BaHfGe₂Cl (space group No. 9) / AM05 (remark: doubtful: it includes the strain energy of another functional's geometry) / formation energy per atom -0.8 eV/atom